Calculated properties

wurtzite AlN with Mg on an Al site and O on an N site, paired, at the 180° domain wall on (10-10), the zigzag inversion boundary IDB*, charge 0, defect at (0.333, 0.667, 0) and (-0.333, 0.333, 0) of the non-polar parent's cell, one defect per 185 Å² of wall | r²SCAN+rVV10 | shortest Mg bond length at the most stable site at the domain wall: 1.98 Å | Bader charge of Mg at its most stable site at the domain wall: 1.70 e | shortest O bond length at the most stable site at the domain wall: 1.86 Å | Bader charge of O at its most stable site at the domain wall: -1.78 e | shortest bond distance around Mg in the more stable domain: 1.99 Å | AIM charge of Mg (Bader partitioning) in the domain of lowest energy: 1.70 e